Calculated properties

[r2SCANh] Ca2Ti2MnO8 [C2/m], -1% biaxial strain in the (001) plane: magnetization M = 0.23 Bohr magnetons per atom
[MACE-MPA-0 (machine-learned potential)] AgAuO2 [P-3m1]: lowest zone-center optical phonon frequency (negative if imaginary) = -192.8 cm⁻¹